compound  symmetry  method  result
Cr2TaWN4  #143  PBEsol  volume per atom 11.0 A^3/atom
TlAgCdS2  P2/c  OFR2  harmonic mean of the directional hole effective masses 0.943 mₑ